DFT results

When Ag2TiSeTe2 [Cmc21] is calculated with hybrid DFT (HSE06), the m_e* is 0.79 m_0.
We ran HISS on CdInGaSnAs4 [I-4] and found that its m_e* is 0.05 m_0.
When Ca3SiO5 [P-43m] is calculated with DFT-PBEsol, the m_e* is 0.44 m_0.
We ran DFT-PBEsol on AuCu₂VSe₄ [P4̄2m] and found that its m_e* is 1.36 m_0.
We ran DFT (LDA) on GaAlS₂ [P6̄m2] and found that its m_e* is 0.64 m_0.
When LiCa2PSe [P4/mmm] is calculated with DFT (LDA), the m_e* is 0.16 m_0.
When Sr₂Ca₂Mg₂AsP₃ [Cm] is calculated with DFT (r2SCAN), the m_e* is 0.36 m_0.
When ScSbS2F2 [Pmn21] is calculated with SCAN+rVV10, the m_e* is 1.23 m_0.
We ran DFT (LDA) on CaZrO₃ [R3c] and found that its m_e* is 2.10 m_0.
When MgPb₂SSe₂ [P3m1] is calculated with TPSS, the m_e* is 0.25 m_0.
We ran DFT-PBEsol on MgSc2SeS2Te [P1] and found that its m_e* is 1.33 m_0.
When BaSrLaTaO6 [R3] is calculated with DFT (LDA), the m_e* is 0.80 m_0.